Computed values

RPBE//rev-vdW-DF2 run on SiH3Br adsorbed on Mo(110) (remark: the same calculation in rev-vdW-DF2 missed its lab check; some starts fell apart, so it may be short-lived) finished: chemisorption or physisorption energy (negative if bound) = -1.83 eV, reaction energy to form it from the gases SiH4, HBr and H2 = -2.51 eV
r²SCAN+rVV10 run on freestanding MoS2 monolayer with adsorbed W(CO)6, molecularly adsorbed at 0.72 per nm² (remark: not checked against measurements) finished: E_slab+ads − E_slab − E_ads,free = -0.37 eV
ωB97M-V//r²SCAN+rVV10 run on CO2 adsorbed on the amorphous Al2O3 surface carrying 7.2 OH per square nanometre, molecularly adsorbed at 0.90 per nm² (remark: not checked against measurements; one small patch, and a learned potential made the glass; the surface is metastable, as it has a lower form; at best metastable, as a reacted form is lower in r2SCAN+rVV10) finished: E_slab+ads − E_slab − E_ads,free = -0.55 eV
r²SCAN+rVV10//rev-vdW-DF2 run on Ni(dmap)2 adsorbed on Al/Ni-terminated NiAl(110) precovered with 12.2 Al per nm², 1.64 nm² cell, dmap: 1-dimethylamino-2-propoxide (remark: the same calculation in rev-vdW-DF2 missed its lab check on clean surfaces) finished: chemisorption or physisorption energy (negative if bound) = -1.88 eV, adsorption energy difference from the bare surface (positive if weaker) = 0.61 eV